Computed values

DFT (PBEsol) predicts that Rb2HSeI (P21/m) has a calculated smallest direct gap of 2.929 eV. TASK predicts that ordered Ba0.5Sr0.5O (P4/mmm, tetragonal) has a calculated band gap of 3.64 eV.